Calculated properties

At the LAK on r2SCAN geometries level, an O atom (bonded to 1 In, 1 Ga and 1 Zn; 3.10 Å from the defect) at an O vacancy (charge +2; the missing O was bonded to 2 In and 1 Zn; nearest metals In at 1.9 Å, In at 2.3 Å, Zn at 2.4 Å, Ga at 3.4 Å and Ga at 3.5 Å) in am-InGaZnO4 (remark: such values missed their lab check; a learned potential made the glass; includes a lasting rearrangement of the glass) shows a C_Q (e²qQ/h) of ¹⁷O of 4.99 MHz.